First-principles data

trigonal V2Na2MgBaO8 (P-3); HSE06; lowest optical phonon frequency at Γ (imaginary shown as negative) 59.62 1/cm
BeMgGe2As4 (I-42m); PBEsol; formation energy from the elements -0.15 eV atom⁻¹
HfTi2Pt9 (P-3m1); LDA; DOS within ~0.4 eV of E_F 0.625 states/eV per atom
Ca4GeSe5 (I4); r2SCAN; reciprocal of the direction-averaged inverse hole effective mass 0.726 m₀